Simulation summary

Calculations on substitutional lithium on the gallium site paired with substitutional zinc on the gallium site in wurtzite GaN (space group No. 186) (total magnetic moment 1 μB for q = -2 and 0 μB for q = -3) with r²SCAN (remark: the pair isn't bound at some charges; this method missed its lab check) yield an ε(2-/3-) − Ev of 1.54 eV and an Ec − ε(2-/3-) of 0.83 eV.

Calculations on an oxygen vacancy defect paired with an oxygen vacancy defect in HfZrO4 (space group No. 7) (O sites coordinated by 2 Hf + 1 Zr (mean bond 2.11 Å) and by 2 Hf + 2 Zr (mean bond 2.19 Å), magnetic moment 0 μB for q = +2 and 1 μB for q = +1) with r²SCAN (remark: this method missed its lab check) yield an ε(2+/+) − Ev of 3.04 eV and an Ec − ε(2+/+) of 1.43 eV.

With r²SCAN, we obtain for Mg on Al's site next to a vacancy of O in α-Al2O3 (space group R-3c) (net spin 1 μB at charge 0 and 0 μB at charge -1) (remark: this method missed its lab check) an ε(0/-) − Ev of 3.92 eV and an Ec − ε(0/-) of 3.23 eV.